Simulation summary

## layered perovskite Sr2RuO4, at a pressure of 10 GPa
r²SCAN results
volume change: -5.688 %

## Al2Te3 (space group I41md), +3.6% [110] uniaxial strain
revPBE0 results
calculated lowest direct bandgap: 3.189 eV
measured: unstrained Al2Te3 (wurtzite, P63mc): optical gap 2.2 eV (300 K)

## C12H16CdN2S8 (space group C2/m), +1.6% biaxial strain in the (010) plane
mTASK results
calculated lowest direct bandgap: 2.241 eV

## LiZrPdAl (space group P42/mmc)
HSE results
calculated bandgap: 0.00 eV

## Hf2Zr2Se7Te (space group Pm), -0.75% [100] uniaxial strain
r2SCAN+D3(BJ) results
strain energy: 0.530 meV per atom
axial stress under uniaxial loading (tensile positive): -0.817 GPa

## C16H8Te3 (space group P212121)
vdW-DF-cx results
remark: doubtful: it includes the strain energy of another functional's geometry
formation energy: 0.26 eV atom⁻¹

## RbLiCrO4 (space group P63)
WC results
remark: doubtful: it includes the strain energy of another functional's geometry
formation energy: -2.07 eV atom⁻¹

## CuGaSeS (space group P-4)
r²SCAN results
electron band mass: 0.12 m_0

## RbKHfCl6 (space group I-4)
r²SCAN results
V/N: 29.0 Å³/atom

## K3AlF6 (space group I4/m)
GGA-PBEsol results
electron band mass: 0.55 m_0

## GaSb2Se (space group C2/m), P-1 before relaxation
SevenNet-l3i5 (machine-learned potential) results
remark: doubtful: it relaxed to a cell whose proportions differ from the given one's by over 8%
formation energy: -0.22 eV atom⁻¹

## ZrMoSn2S8 (space group C2/m), -1.2% [100] uniaxial strain
AM05 results
calculated bandgap: 0.00 eV

## Al2GeSe (space group I-42d)
r²SCAN results
formation energy: -0.44 eV atom⁻¹

## KYO2 (space group P63/mmc)
r²SCAN results
electron band mass: 0.77 m_0

## WS2, sheet, -1% in-plane biaxial strain
r²SCAN results
electron affinity χ: 3.79 eV

## WCo4Pt (space group F-43m)
r²SCAN results
remark: doubtful
formation energy: 0.00 eV atom⁻¹

## Mg4AgAl3 (space group P4/mmm)
HSE results
formation energy: -0.04 eV atom⁻¹

## Al3B2Sb5 (space group I-4m2)
r²SCAN results
electron band mass: 0.27 m_0

## Ca2HFBr2 (space group P-4m2)
GGA-PBEsol results
remark: doubtful: it relaxed to a cell whose proportions differ from the given one's by over 8%
elastic Debye temperature θ_D: 263.3 K

## Ag2Sb2MnSe6 (space group C2/c)
HSE results
remark: doubtful: it includes the strain energy of another functional's geometry
energy relative to the C2/m ordering: 15.03 meV per atom

## SrAg4Zn (space group P-6m2), +1% biaxial strain in the (0001) plane
r2SCAN+SOC results
V/N: 21.3 Å³/atom

## TaMo2Si3C6 (space group P3m1)
PET-OMat-S (machine-learned potential) results
formation energy: 0.16 eV atom⁻¹

## Pb4Al6O12Te (space group I-43m)
rMS-RPBEl results
remark: doubtful: it includes the strain energy of another functional's geometry
formation energy: -2.17 eV atom⁻¹

## PdSnSe4 (space group P21/c)
rev-vdW-DF2 results
remark: doubtful: it relaxed to a cell whose proportions differ from the given one's by over 8%
formation energy: -0.20 eV atom⁻¹